the reaction [CH3][N]1[Si]2[N]([CH3])[C]12[CH3]* → cyclo[C(CH3)(NCH3)N(CH3)Si]* on Co(0001); rev-vdW-DF2 (remark: further bonds break past the saddle); TS N···Si distance (bond cleavage) 2.53 Å; ν_imag of the transition state (magnitude, slab frozen) 41 cm⁻¹; net atomic Bader charges summed over the adsorbate in the transition state 0.42 e; zero-point energy contribution to the forward activation barrier 0.00 eV